With PBEsol, with HSE06's band energies, we obtain for Th2CO2 in P-3m1 (carriers: both) a momentum scattering time of holes of 8 fs, an absolute value of the Seebeck coefficient S at p = 10¹⁸ cm⁻³ (p-type, same model) of 680 μV/K, an acoustic-phonon contribution to the hole resistivity, to the nearest 5% of 10 %, a valence-band DOS mass m*_DOS based on HSE06 band energies of 5.37 m₀ and an ambipolar charge-carrier mobility (μ_amb) of 13 cm² V⁻¹ s⁻¹. With PBEsol, with HSE06's band energies, we obtain for alpha-PbO in P4/nmm a momentum scattering time of holes of 12 fs, a hole mobility parallel to the c axis of a uniaxial crystal of 18 cm² V⁻¹ s⁻¹, a μp along the axis of maximum hole mobility, from full matrix elements of 18 cm² V⁻¹ s⁻¹, an absolute value of the Seebeck coefficient S at p = 10¹⁸ cm⁻³ (p-type, same model) of 590 μV/K, a valence-band DOS mass m*_DOS based on HSE06 band energies of 3.97 m₀ and a μn in the basal plane of a hexagonal, trigonal or tetragonal structure of 160 cm² V⁻¹ s⁻¹.